Calculated properties

TiIr3B4 (No. 176) by r2SCAN → crystal density 13.21 g/cm^3, energy relative to competing phases 75 meV/atom, energy of cohesion 6.85 eV atom⁻¹, N(E_F) 0.41 per eV per atom